DFT results

| Compound | Symmetry | System | Method | Remark | Isotropic component of the aluminum-27 hyperfine interaction [MHz] | ²⁷Al dipolar hyperfine coupling b (A_∥ = a_iso + 2b) [MHz] |
|---|---|---|---|---|---|---|
| θ-aluminium oxide | C2/m | fluorine–nitrogen defect pair (F_O–N_O), charge +1, spin 1/2, on the O site with 3 Al at a mean 1.83 Å and the O site with 3 Al at a mean 1.79 Å, about C1 symmetry, nucleus: Al with 4 O at 1.86 to 1.99 Å and 1 N at 1.88 Å, 1.88 Å from the atom with the most spin | hybrid DFT (HSE06) | the isotropic part lacks core polarization | -33.4 | -0.68 |
| aluminum nitride | - | hafnium–zirconium defect pair (Hf_Al–Zr_Al), charge +1, spin 1/2, about C1 symmetry, nucleus: Al with 4 N at 1.88 to 1.90 Å, 5.43 Å from the atom with the most spin, mean of 2 alike | r2SCAN on HSE06 geometries | the isotropic part lacks core polarization | 13.8 | 0.77 |